Calculated properties

When hexagonal diamond Si in P63/mmc (-0.75% biaxial strain in the (0001) plane) is calculated with SCC-DFTB (tight binding), the energy relative to the unstrained cell is 1.624 meV/atom and the mean in-plane stress, positive in tension is -1.722 GPa. We ran rev-vdW-DF2 on Ge2SSe in No. 31 (ε_biax = +2.4% in the (010) plane) and found that its energy relative to the unstrained cell is 6.638 meV/atom and its mean in-plane stress, positive in tension is 1.974 GPa. We ran PET-OMAD-S (machine-learned potential) on L12 Pt3Sn in No. 221 (-2.25% equibiaxial strain in (110), other strain components zero) and found that its energy relative to the unstrained cell is 24.25 meV/atom and its mean in-plane stress, positive in tension is -11.49 GPa. We ran WC on wurtzite lithium fluoride in No. 186 (ε_biax = -2% in the (0001) plane) and found that its energy relative to the unstrained cell is 2.105 meV/atom and its mean in-plane stress, positive in tension is -1.710 GPa. We ran PET-OMat-S (machine-learned potential) on Hf4Co7Ge6 in No. 229 (ε_biax = -1.5% in the (110) plane) and found that its energy relative to the unstrained cell is 7.206 meV/atom and its mean in-plane stress, positive in tension is -5.525 GPa. We ran PBE on Ta2O5 (tantalum(V) oxide) in No. 25 (+3% equibiaxial strain in (100), other strain components zero) and found that its energy relative to the unstrained cell is 28.16 meV/atom and its mean in-plane stress, positive in tension is 10.07 GPa. We ran LDA on In3Al3PAs5 in P3m1 (+3% biaxial strain in the (0001) plane, other dimensions held) and found that its energy relative to the unstrained cell is 21.06 meV/atom and its mean in-plane stress, positive in tension is 4.339 GPa. When AuAgHg2 in Pmm2 (-2.25% biaxial strain in the (001) plane, other dimensions held) is calculated with r²SCAN (remark: doubtful: it includes the strain energy of another functional's geometry), the energy relative to the unstrained cell is 38.33 meV/atom. When Zr3S4 in Cmmm (-3% biaxial strain in the (100) plane) is calculated with PBE (remark: doubtful), the energy relative to the unstrained cell is 19.27 meV/atom. When MnP-type CrP in Pnma (-1.5% biaxial strain in the (100) plane) is calculated with PET-OMat-S (machine-learned potential), the energy relative to the unstrained cell is 5.553 meV/atom and the mean in-plane stress, positive in tension is -4.967 GPa. When Ge3Si3N8 in C2 (+1.6% biaxial strain in the (001) plane, other dimensions held) is calculated with PBEsol, the energy relative to the unstrained cell is 8.888 meV/atom and the mean in-plane stress, positive in tension is 8.378 GPa. When In2CS in No. 156 (ε_biax = -1% in the (0001) plane) is calculated with PBE+D3(BJ), the energy relative to the unstrained cell is 2.323 meV/atom and the mean in-plane stress, positive in tension is -1.809 GPa. When B2 ruthenium monosilicide (shear strain of +1.2% between the [001] and [110] directions) is calculated with PET-OMat-S (machine-learned potential), the energy relative to the unstrained cell is 0.494 meV/atom and the shear stress is 1.044 GPa. We ran EAM (force field) on Fe5Ni2 in No. 12 (ε_biax = +1.2% in the (001) plane) and found that its energy relative to the unstrained cell is 3.232 meV/atom and its mean in-plane stress, positive in tension is 3.706 GPa. When SnSi5 in No. 156 (+2.4% equibiaxial strain in (0001), other strain components zero) is calculated with LDA, the energy relative to the unstrained cell is 15.57 meV/atom and the mean in-plane stress, positive in tension is 4.563 GPa. When CsKPtF6 in No. 216 (+1% [111] uniaxial strain) is calculated with PET-MAD-S 1.6 (machine-learned potential), the energy relative to the unstrained cell is 0.115 meV/atom and the uniaxial stress, positive in tension is 0.202 GPa. When CoPdSi2 in No. 4 (ε_biax = +0.8% in the (001) plane) is calculated with PET-OMat-S (machine-learned potential), the energy relative to the unstrained cell is 0.864 meV/atom and the mean in-plane stress, positive in tension is 1.389 GPa. When rock-salt GaN in Fm-3m (-3% biaxial strain in the (001) plane) is calculated with GFN1-xTB (tight binding), the energy relative to the unstrained cell is 15.89 meV/atom and the mean in-plane stress, positive in tension is -7.993 GPa. When WSeTe in P-3m1 (-1% biaxial strain in the (0001) plane) is calculated with rev-vdW-DF2, the energy relative to the unstrained cell is 2.797 meV/atom and the mean in-plane stress, positive in tension is -1.926 GPa. We ran revTPSS on GaInAsSb in No. 160 (+1.5% [0001] uniaxial strain) and found that its energy relative to the unstrained cell is 1.667 meV/atom and its uniaxial stress, positive in tension is 1.386 GPa. We ran r²SCAN on cubic barium titanium oxide (ε_biax = +0.8% in the (001) plane) and found that its energy relative to the unstrained cell is 1.718 meV/atom and its mean in-plane stress, positive in tension is 2.661 GPa. We ran PBE on La5AgPb3 in No. 193 (ε_biax = +2.4% in the (10-10) plane) and found that its energy relative to the unstrained cell is 7.597 meV/atom and its mean in-plane stress, positive in tension is 1.523 GPa. We ran MACE-MPA-0 (machine-learned potential) on YScTa2O8 in No. 3 (+1.5% [100] uniaxial strain, lateral dimensions fixed) and found that its energy relative to the unstrained cell is 2.261 meV/atom and its uniaxial stress, positive in tension is 3.820 GPa. We ran PBEsol+D3(BJ) on β-gallium monosulfide in No. 194 (ε_biax = +3% in the (0001) plane) and found that its energy relative to the unstrained cell is 14.96 meV/atom and its mean in-plane stress, positive in tension is 3.837 GPa. When trigonal Te in P3121 (-1% biaxial strain in the (0001) plane) is calculated with r²SCAN, the energy relative to the unstrained cell is 0.532 meV/atom and the mean in-plane stress, positive in tension is -0.170 GPa. We ran PBE on CdPbSSe in R3m (+1.6% biaxial strain in the (0001) plane, other dimensions held) and found that its energy relative to the unstrained cell is 4.902 meV/atom and its mean in-plane stress, positive in tension is 1.953 GPa. When LaYO3 (lanthanum yttriate) in No. 156 (-2.25% [1-100] uniaxial strain, lateral dimensions fixed) is calculated with MACE-MPA-0 (machine-learned potential), the energy relative to the unstrained cell is 4.729 meV/atom and the uniaxial stress, positive in tension is -4.538 GPa. When PtNiSi2 in No. 4 (ε_biax = +3% in the (001) plane) is calculated with TPSS (remark: doubtful), the energy relative to the unstrained cell is 11.56 meV/atom. We ran rigid-ion Morse (force field) on scheelite-type zirconium(IV) silicate (ε_biax = +2% in the (100) plane) and found that its energy relative to the unstrained cell is 11.18 meV/atom and its mean in-plane stress, positive in tension is 8.546 GPa. When YLuO3 in P3m1 (+2.4% biaxial strain in the (0001) plane) is calculated with PET-OMAD-S (machine-learned potential), the energy relative to the unstrained cell is 2.304 meV/atom and the mean in-plane stress, positive in tension is 2.564 GPa. We ran PET-OMAD-S (machine-learned potential) on SnSi3C4 in No. 156 (ε_biax = -1.5% in the (0001) plane) and found that its energy relative to the unstrained cell is 7.995 meV/atom and its mean in-plane stress, positive in tension is -7.541 GPa. We ran PBE on Cs2Au2I3Cl3 in No. 42 (-3.6% [001] uniaxial strain, lateral dimensions fixed) (remark: doubtful) and found that its energy relative to the unstrained cell is 3.268 meV/atom.